LuHI₂ (P6₃/mmc) was studied in PET-OMat-S+D3(BJ) (machine-learned potential) (remark: without LO-TO splitting), where its top zone-centre optical mode equals 927 1/cm.
ordered W₀.₇₅Mo₀.₂₅O₃ (Pmm2) was studied in SevenNet-l3i5 (machine-learned potential) (remark: without LO-TO splitting), where its top zone-centre optical mode equals 977 1/cm.
Within PET-OMat-S (machine-learned potential), Cu₅Co₂Ni₅ (C2/m) (remark: without LO-TO splitting) is found to have a top zone-centre optical mode of 277 1/cm.
Within DFT-PBEsol, CoRhAs₂ (Pmc2₁) (remark: without LO-TO splitting) is found to have a top zone-centre optical mode of 285 1/cm.
LuTi₃N₄ (P6₃/mmc) was studied in DFT-PBEsol (remark: without LO-TO splitting), where its top zone-centre optical mode equals 622 1/cm.
YTiVIr₂ (I-4m2) was studied in DFT-PBEsol (remark: without LO-TO splitting), where its top zone-centre optical mode equals 307 1/cm.
ZnSc2O (R-3m) was studied in DFT-HSE06 (remark: without LO-TO splitting), where its top zone-centre optical mode equals 392 1/cm.
Li4UO5 (I4/m) (+1.5% biaxial strain in the (001) plane) was studied in DFT-HSE06 (remark: without LO-TO splitting), where its top zone-centre optical mode equals 744 1/cm.
Within PET-OMAD-S (machine-learned potential), YScPt₂ (P4/mmm) (remark: without LO-TO splitting) is found to have a top zone-centre optical mode of 254 1/cm.
Co₃In₂B₂ (Cmmm) was studied in MACE-MPA-0 (machine-learned potential) (remark: without LO-TO splitting), where its top zone-centre optical mode equals 720 1/cm.
Within MACE-MPA-0 (machine-learned potential), Dy2FeRu3Si4 (C222) (remark: without LO-TO splitting) is found to have a top zone-centre optical mode of 373 1/cm.
W₂RhNi₈ (C2/m) was studied in MACE-MPA-0 (machine-learned potential) (remark: without LO-TO splitting), where its top zone-centre optical mode equals 239 1/cm.
Within PET-OMat-S (machine-learned potential), RuFe₃Al₄ (P4/mmm) (remark: without LO-TO splitting) is found to have a top zone-centre optical mode of 333 1/cm.
Within DFT-r2SCAN, Hg3ZnSTeSe2 (Amm2) (remark: without LO-TO splitting) is found to have a top zone-centre optical mode of 226 1/cm.
Fe6Ga2N (P4/mmm) was studied in SevenNet-l3i5 (machine-learned potential) (remark: without LO-TO splitting), where its top zone-centre optical mode equals 466 1/cm.
MnFe₅Co₂ (I4/mmm) was studied in MEAM (force field) (remark: without LO-TO splitting), where its top zone-centre optical mode equals 304 1/cm.
Pt7Ni4 (P-1) was studied in PET-OMat-S (machine-learned potential) (remark: without LO-TO splitting), where its top zone-centre optical mode equals 209 1/cm.
TaFe₄Au (F-43m) was studied in EAM (force field) (remark: without LO-TO splitting), where its top zone-centre optical mode equals 438 1/cm.
Within GFN1-xTB (tight binding), ordered In₀.₂Ga₀.₈P (Cm) (remark: without LO-TO splitting) is found to have a top zone-centre optical mode of 350 1/cm.
Within MACE-MPA-0 (machine-learned potential), SmNiRuGe₂ (I-4m2) (remark: without LO-TO splitting) is found to have a top zone-centre optical mode of 231 1/cm.
Within MACE-MPA-0 (machine-learned potential), SmAuO₂ (R-3m) (remark: without LO-TO splitting) is found to have a top zone-centre optical mode of 605 1/cm.
La2RhCuB2N2 (P-4m2) was studied in DFT-PBEsol (remark: without LO-TO splitting), where its top zone-centre optical mode equals 1020 1/cm.
FeRhPd₂ (P4/mmm) was studied in DFT-PBEsol (remark: without LO-TO splitting), where its top zone-centre optical mode equals 233 1/cm.
PbSi₈C (R3m) was studied in GFN1-xTB (tight binding) (remark: without LO-TO splitting), where its top zone-centre optical mode equals 658 1/cm.